DFT results

crystal, symmetry, functional, result, experiment
Tl2ZnSnS4, I-42m, r2SCAN+rVV10 shifted to the HSE06 gap, n(0) 2.73; ε_inf 7.46; refractive index at 589 nm 3.02; Δn (long-wavelength limit) 0.202; refractive-index anisotropy at 589 nm 0.210; photon energy hν at the 1 per micron onset of direct absorption 2.65 eV, -
LaIrF7, P2_1/c, r2SCAN shifted to the HSE06 gap, n(0) 1.62; ε_inf 2.61; refractive index at 589 nm 1.72; Δn (long-wavelength limit) 0.045; refractive-index anisotropy at 589 nm 0.196; photon energy hν at the 1 per micron onset of direct absorption 2.25 eV, -
Rb3Sc2CrS6, C2/m, r2SCAN shifted to the HSE06 gap, n(0) 2.33; ε_inf 5.43; refractive index at 589 nm 2.51; Δn (long-wavelength limit) 0.160; refractive-index anisotropy at 589 nm 0.244; constringence 7.8, -
AcVAsO6, P312, r2SCAN+U shifted to the HSE06 gap, n(0) 1.99; ε_inf 3.96; refractive index at 589 nm 2.03; Δn (long-wavelength limit) 0.055; refractive-index anisotropy at 589 nm 0.067; constringence 29, -
Na2BaOsO5, Immm, r2SCAN shifted to the HSE06 gap, n(0) 2.35; ε_inf 5.52; refractive index at 589 nm 2.79; Δn (long-wavelength limit) 0.218; refractive-index anisotropy at 589 nm 1.177; photon energy hν at the 1 per micron onset of direct absorption 1.56 eV, -
aluminium oxide, C2/c, r2SCAN shifted to the HSE06 gap, n(0) 1.68; ε_inf 2.84; refractive index at 589 nm 1.70; Δn (long-wavelength limit) 0.011; refractive-index anisotropy at 589 nm 0.011; constringence 83, "Al2O3 (amorphous): electronic permittivity = 3.2; Al2O3 (phase not stated): refractive index = 1.76 (mean index); Al2O3 (sapphire, R-3c): size of the birefringence = 0.008 (single crystal, at 1053 nm)"
CaMg2SnCl8, P2/m, r2SCAN+rVV10 shifted to the HSE06 gap, n(0) 1.86; ε_inf 3.45; refractive index at 589 nm 1.91; Δn (long-wavelength limit) 0.018; refractive-index anisotropy at 589 nm 0.021; constringence 24, -
LaScGeO5, C2/c, r2SCAN shifted to the HSE06 gap, n(0) 1.90; ε_inf 3.61; refractive index at 589 nm 1.93; Δn (long-wavelength limit) 0.088; refractive-index anisotropy at 589 nm 0.093; constringence 44, -
NaNdS2, R-3m, r2SCAN shifted to the HSE06 gap, n(0) 2.23; ε_inf 4.99; refractive index at 589 nm 2.35; Δn (long-wavelength limit) 0.121; refractive-index anisotropy at 589 nm 0.148; constringence 14, -
AgCuPO4, I-4, r2SCAN shifted to the HSE06 gap, n(0) 2.02; ε_inf 4.08; refractive index at 589 nm 2.27; Δn (long-wavelength limit) 0.168; refractive-index anisotropy at 589 nm 0.297; photon energy hν at the 1 per micron onset of direct absorption 2.72 eV, -
K2Pd(SCN)4, P2_1/c, r2SCAN shifted to the HSE06 gap, n(0) 1.94; ε_inf 3.75; refractive index at 589 nm 2.03; Δn (long-wavelength limit) 0.494; refractive-index anisotropy at 589 nm 0.592; constringence 12, -
BaSr3S4, Cmmm, r2SCAN+rVV10 shifted to the HSE06 gap, n(0) 2.09; ε_inf 4.35; refractive index at 589 nm 2.17; Δn (long-wavelength limit) 0.002; refractive-index anisotropy at 589 nm 0.002; constringence 17, -
C20H20AgF6N4Sb, I-4, r2SCAN+rVV10 shifted to the HSE06 gap, n(0) 1.66; ε_inf 2.74; refractive index at 589 nm 1.69; Δn (long-wavelength limit) 0.017; refractive-index anisotropy at 589 nm 0.019; constringence 29, -
Sr2BiInO6, Pn-3, r2SCAN shifted to the HSE06 gap, n(0) 2.10; ε_inf 4.41; refractive index at 589 nm 2.23; photon energy hν at the 1 per micron onset of direct absorption 2.63 eV; theoretical offset of the absorption onset above the band gap 0.61 eV; photon energy hν at the 10 per micron onset of direct absorption 3.02 eV, -
Rb2GeTeSe2, C2/m, r2SCAN+rVV10 shifted to the HSE06 gap, n(0) 2.18; ε_inf 4.74; refractive index at 589 nm 2.36; Δn (long-wavelength limit) 0.260; refractive-index anisotropy at 589 nm 0.378; photon energy hν at the 1 per micron onset of direct absorption 2.40 eV, -
SrCdMn2Cl8, P2/m, r2SCAN+U+rVV10 shifted to the HSE06 gap, n(0) 1.80; ε_inf 3.25; refractive index at 589 nm 1.83; Δn (long-wavelength limit) 0.028; refractive-index anisotropy at 589 nm 0.028; constringence 36, -
PdSnF6, R-3, r2SCAN shifted to the HSE06 gap, n(0) 1.56; ε_inf 2.42; refractive index at 589 nm 1.57; Δn (long-wavelength limit) 0.021; refractive-index anisotropy at 589 nm 0.025; constringence 42, -
Cs3V4O8(TeO3)2Cl, Pnnm, r2SCAN+U shifted to the HSE06 gap, n(0) 1.88; ε_inf 3.52; refractive index at 589 nm 1.93; Δn (long-wavelength limit) 0.071; refractive-index anisotropy at 589 nm 0.087; constringence 21, -
CsTlSn2F6, Amm2, r2SCAN+rVV10 shifted to the HSE06 gap, n(0) 1.82; ε_inf 3.29; refractive index at 589 nm 1.87; Δn (long-wavelength limit) 0.069; refractive-index anisotropy at 589 nm 0.086; constringence 19, -
C5H4CaN2O5, P2_1/c, r2SCAN+rVV10 shifted to the HSE06 gap, n(0) 1.78; ε_inf 3.16; refractive index at 589 nm 1.82; Δn (long-wavelength limit) 0.368; refractive-index anisotropy at 589 nm 0.424; constringence 23, -
C6H3Br3O2, P2_12_12_1, r2SCAN+rVV10 shifted to the HSE06 gap, n(0) 1.88; ε_inf 3.54; refractive index at 589 nm 1.93; Δn (long-wavelength limit) 0.310; refractive-index anisotropy at 589 nm 0.347; constringence 23, -
Np3Se5, Pnma, r2SCAN shifted to the HSE06 gap, n(0) 3.18; ε_inf 10.1; refractive index at 589 nm 3.17; Δn (long-wavelength limit) 0.125; refractive-index anisotropy at 589 nm 0.194; photon energy hν at the 1 per micron onset of direct absorption 1.16 eV, -
La2AgAlTe5, Cmc2_1, r2SCAN+rVV10 shifted to the HSE06 gap, n(0) 3.21; ε_inf 10.3; refractive index at 589 nm 3.75; Δn (long-wavelength limit) 0.058; refractive-index anisotropy at 589 nm 0.168; photon energy hν at the 1 per micron onset of direct absorption 1.43 eV, -
AcGaWO6, P312, r2SCAN shifted to the HSE06 gap, n(0) 2.04; ε_inf 4.17; refractive index at 589 nm 2.09; Δn (long-wavelength limit) 0.027; refractive-index anisotropy at 589 nm 0.030; constringence 27, -